Compound; Space group; System; Method; Remark; Mean in-plane stress (negative in compression) [GPa]
Ti-Cu compound Ti3Cu4; I4/mmm; under biaxial strain of +2.4% in the (001) plane, other dimensions fixed; PBEsol; doubtful; 7.371